When the Mn–Zn pair (neutral atoms, isolated) (lowest state found, E(AB) − E(A) − E(B)) is calculated with scalar-relativistic CCSD(T) (remark: not checked against measurements; less sure, as one determinant describes the pair poorly), the interaction energy at a separation of 1.2 Å is 39.25 eV and the interaction energy at a separation of 1.8 Å is 4.691 eV.